Simulation summary

| formula | symmetry | method | result |
|---|---|---|---|
| MnZr<sub>2</sub>O<sub>6</sub> | C2/m | r²SCAN+U | r2SCAN+U BTE phonon MFP at 50% thermal conductivity accumulation at room temperature 45.8 nm; Γ<sub>4ph</sub>/Γ<sub>total</sub> of heat-carrying phonons at room temperature (r2SCAN+U, BTE) 2.7 % |
| MnZrO3 | R3c | HSE06, on the structure from r²SCAN+U | clamped-ion dielectric permittivity ε(∞) 4.34 |
| zircon-type yttrium vanadate | - | r²SCAN+U | net magnetization 0.00 μB per atom |
| LaCF | C2/m | r²SCAN | net magnetization 0.00 μB per atom |